Calculated properties

AgSbBr4, isolated sheet / r2SCAN meta-GGA / mean in-plane Young's modulus of the sheet 12.43 N/m
InGaTe2, sheet / r2SCAN meta-GGA / mean in-plane Young's modulus of the sheet 52.02 N/m
SnBiSbSe4, isolated sheet / PET-OMAD-S (machine-learned potential) / mean in-plane Young's modulus of the sheet 52.90 N/m
WMoSe4, sheet / DFT (PBE) / mean in-plane Young's modulus of the sheet 109.7 N/m
WMoTe4, isolated sheet / PET-OMAD-S (machine-learned potential) / mean in-plane Young's modulus of the sheet 87.88 N/m
GaSe, isolated sheet / PET-OMAD-S (machine-learned potential) / mean in-plane Young's modulus of the sheet 64.80 N/m
HfZrN2Cl2, sheet / DFT-LDA / mean in-plane Young's modulus of the sheet 135.4 N/m
In2SeS, isolated sheet / DFT (PBEsol) / mean in-plane Young's modulus of the sheet 53.40 N/m
InGaS2, sheet / r2SCAN meta-GGA / mean in-plane Young's modulus of the sheet 70.71 N/m
PtS2, sheet / DFT (PBE) / mean in-plane Young's modulus of the sheet 79.86 N/m
BSb, sheet / DFT (PBE) / mean in-plane Young's modulus of the sheet 87.05 N/m
HfSeTe, isolated sheet / r²SCAN+D3(BJ)-ATM / mean in-plane Young's modulus of the sheet 62.12 N/m
WS2, sheet / r2SCAN meta-GGA / mean in-plane Young's modulus of the sheet 148.2 N/m
GeTe, isolated sheet / DFT (PBE) / mean in-plane Young's modulus of the sheet 38.14 N/m
SnSSe, isolated sheet / DFT-LDA / mean in-plane Young's modulus of the sheet 67.64 N/m
WSSe, isolated sheet / SevenNet-l3i5 (machine-learned potential) / mean in-plane Young's modulus of the sheet 80.79 N/m
MoS2, isolated sheet / DFT (PBEsol) / mean in-plane Young's modulus of the sheet 135.0 N/m
Zn2PBr, isolated sheet / PBEsol+D3(BJ) / mean in-plane Young's modulus of the sheet 57.84 N/m
CdCl2, sheet / DFT (PBEsol) / mean in-plane Young's modulus of the sheet 26.81 N/m
NbS2, isolated sheet / PET-OMat-S (machine-learned potential) / mean in-plane Young's modulus of the sheet 72.97 N/m
CaAl2S4, isolated sheet / SevenNet-l3i5 (machine-learned potential) / mean in-plane Young's modulus of the sheet 89.43 N/m
ZrSSe, sheet / PET-OMat-S (machine-learned potential) / mean in-plane Young's modulus of the sheet 65.90 N/m
GeSe, isolated sheet / SevenNet-0 (machine-learned potential) / mean in-plane Young's modulus of the sheet 17.53 N/m
AsSbSeTe2, isolated sheet / DFT (PBE) (remark: doubtful) / mean in-plane Young's modulus of the sheet 7.63 N/m